Calculated properties

When the product complex of the gas-phase oxygen transfer MoBr4 + N2O → MoOBr4 + N2 (spin triplet) is calculated with ωB97X-D3(BJ), the distance between the N and O atoms whose bond is broken in the reaction is 4.66 Å, the N–O Mayer BO (bond cleaved in the reaction) is 0.00, the r(Mo–O) for the bond made in the reaction is 1.62 Å and the molybdenum-oxygen bond order from Mayer analysis for the bond that the reaction forms is 2.21.